Computed values

intermetallic PdAgAl2 (P4/mmm, no. 123) was studied in LDA, where its density of states N(E) averaged over approximately EF ± 0.2 eV equals 0.221 states/eV per atom and its mean magnitude of the group velocity on the Fermi surface equals 11.38 10⁵ m/s. Within HSE06, vanadium niobium tantalum carbide (VNb2TaC4) (Pmm2, no. 25) (at the lattice parameters of TiNb2TaC4) is found to have a density of states N(E) averaged over approximately EF ± 0.2 eV of 0.332 states/eV per atom. intermetallic Zr2PdAl3 (R-3m, no. 166) was studied in r2SCAN, where its density of states N(E) averaged over approximately EF ± 0.2 eV equals 0.869 states/eV per atom. YZrF6 (Fm-3m) (+1.5% uniaxial strain along [110]) was studied in LDA, where its density of states N(E) averaged over approximately EF ± 0.2 eV equals 0.871 states/eV per atom.